First-principles data

## La<sub>3</sub>Sn [Pm-3m, cubic]
r2SCAN results
Sn 5p electron count per atom (filled states): 2.9
band center ε_5p − E<sub>F</sub> of occupied Sn states: -1.86 eV

## LaTiSbO6 [P312]
r2SCAN results
La 5d electron count per atom (filled states): 1.0
VBM-referenced center of mass of the occupied La 5d partial DOS: -2.28 eV
La 4f electron count per atom (filled states): 0.2
VBM-referenced center of mass of the occupied La 4f partial DOS: -1.20 eV
Ti 3d electron count per atom (filled states): 1.9
VBM-referenced center of mass of the occupied Ti 3d partial DOS: -2.56 eV

## NiIrSi [Pnma, orthorhombic]
r2SCAN results
Ni 3d electron count per atom (filled states): 8.9
band center ε_3d − E<sub>F</sub> of occupied Ni states: -2.03 eV
Ir 5d electron count per atom (filled states): 8.1
band center ε_5d − E<sub>F</sub> of occupied Ir states: -3.74 eV
Si 3p electron count per atom (filled states): 2.9
band center ε_3p − E<sub>F</sub> of occupied Si states: -5.35 eV

## Hf2Pt3Au [P4mm]
r2SCAN results
Hf 5d electron count per atom (filled states): 2.9
band center ε_5d − E<sub>F</sub> of occupied Hf states: -3.08 eV
Pt 5d electron count per atom (filled states): 9.0
band center ε_5d − E<sub>F</sub> of occupied Pt states: -3.21 eV
Au 5d electron count per atom (filled states): 9.5
band center ε_5d − E<sub>F</sub> of occupied Au states: -5.01 eV

## C<sub>15</sub>H<sub>16</sub>N<sub>2</sub>O [Cc, monoclinic]
r2SCAN+rVV10 results
N 2p electron count per atom (filled states): 3.3
VBM-referenced center of mass of the occupied N 2p partial DOS: -5.81 eV

## Cu<sub>2</sub>Co(AsO<sub>4</sub>)<sub>2</sub> [P-1, triclinic]
r2SCAN+U results
As 4p electron count per atom (filled states): 1.2
VBM-referenced center of mass of the occupied As 4p partial DOS: -5.40 eV
O 2p electron count per atom (filled states): 5.0
VBM-referenced center of mass of the occupied O 2p partial DOS: -3.26 eV

## YCoZn<sub>2</sub> [Cmcm, orthorhombic]
r2SCAN results
Y 4d electron count per atom (filled states): 2.6
band center ε_4d − E<sub>F</sub> of occupied Y states: -2.28 eV
Co 3d electron count per atom (filled states): 8.0
band center ε_3d − E<sub>F</sub> of occupied Co states: -1.92 eV
Zn 3d electron count per atom (filled states): 9.9
band center ε_3d − E<sub>F</sub> of occupied Zn states: -7.31 eV

## FrAuTl<sub>2</sub> [Cmcm, orthorhombic]
r2SCAN results
Au 5d electron count per atom (filled states): 9.7
band center ε_5d − E<sub>F</sub> of occupied Au states: -4.24 eV
Tl 6s electron count per atom (filled states): 1.7
band center ε_6s − E<sub>F</sub> of occupied Tl states: -6.05 eV
Tl 6p electron count per atom (filled states): 1.8
band center ε_6p − E<sub>F</sub> of occupied Tl states: -2.51 eV

## Sc4PdZn3 [P4/mmm]
r2SCAN results
Sc 3d electron count per atom (filled states): 2.0
band center ε_3d − E<sub>F</sub> of occupied Sc states: -1.75 eV
Pd 4d electron count per atom (filled states): 9.3
band center ε_4d − E<sub>F</sub> of occupied Pd states: -3.68 eV
Zn 3d electron count per atom (filled states): 9.9
band center ε_3d − E<sub>F</sub> of occupied Zn states: -7.25 eV

## La<sub>3</sub>RhNTe [P2<sub>1</sub>/m, monoclinic]
r2SCAN+rVV10 results
La 5d electron count per atom (filled states): 1.8
band center ε_5d − E<sub>F</sub> of occupied La states: -2.65 eV
La 4f electron count per atom (filled states): 0.2
band center ε_4f − E<sub>F</sub> of occupied La states: -2.24 eV
Rh 4d electron count per atom (filled states): 8.4
band center ε_4d − E<sub>F</sub> of occupied Rh states: -2.42 eV

## ordered Cu<sub>2</sub>Te<sub>0.5</sub>Se<sub>2.5</sub> [Pmmn, orthorhombic]
r2SCAN results
Cu 3d electron count per atom (filled states): 9.6
band center ε_3d − E<sub>F</sub> of occupied Cu states: -2.79 eV
Te 5s electron count per atom (filled states): 1.8
band center ε_5s − E<sub>F</sub> of occupied Te states: -11.50 eV
Te 5p electron count per atom (filled states): 4.5
band center ε_5p − E<sub>F</sub> of occupied Te states: -2.99 eV

## ordered Ba<sub>2.5</sub>Sr<sub>0.5</sub>Sb<sub>2</sub> [C2/m, monoclinic]
r2SCAN+rVV10 results
Ba 5p electron count per atom (filled states): 6.0
band center ε_5p − E<sub>F</sub> of occupied Ba states: -14.28 eV
Sb 5s electron count per atom (filled states): 1.8
band center ε_5s − E<sub>F</sub> of occupied Sb states: -8.53 eV
Sb 5p electron count per atom (filled states): 4.9
band center ε_5p − E<sub>F</sub> of occupied Sb states: -1.76 eV

## CeHf<sub>7</sub>O<sub>16</sub> [P-1, triclinic]
r2SCAN results
Ce 5d electron count per atom (filled states): 1.4
VBM-referenced center of mass of the occupied Ce 5d partial DOS: -3.18 eV
Ce 4f electron count per atom (filled states): 0.9
VBM-referenced center of mass of the occupied Ce 4f partial DOS: -1.49 eV
Hf 5d electron count per atom (filled states): 1.6
VBM-referenced center of mass of the occupied Hf 5d partial DOS: -3.28 eV

## La<sub>6</sub>Mg<sub>2</sub>CoN [I4/m, tetragonal]
r2SCAN results
La 5d electron count per atom (filled states): 2.2
band center ε_5d − E<sub>F</sub> of occupied La states: -1.31 eV
La 4f electron count per atom (filled states): 0.2
band center ε_4f − E<sub>F</sub> of occupied La states: -1.32 eV
Co 3d electron count per atom (filled states): 8.0
band center ε_3d − E<sub>F</sub> of occupied Co states: -1.72 eV

## Ca<sub>2</sub>NiPt<sub>4</sub>Sn<sub>3</sub> [P-4m2, tetragonal]
r2SCAN results
Sn 5p electron count per atom (filled states): 3.0
band center ε_5p − E<sub>F</sub> of occupied Sn states: -3.71 eV

## RuAuSb<sub>6</sub> [C2/m, monoclinic]
r2SCAN+rVV10 results
Ru 4d electron count per atom (filled states): 7.6
band center ε_4d − E<sub>F</sub> of occupied Ru states: -2.70 eV
Au 5d electron count per atom (filled states): 9.5
band center ε_5d − E<sub>F</sub> of occupied Au states: -5.89 eV
Sb 5s electron count per atom (filled states): 1.7
band center ε_5s − E<sub>F</sub> of occupied Sb states: -9.80 eV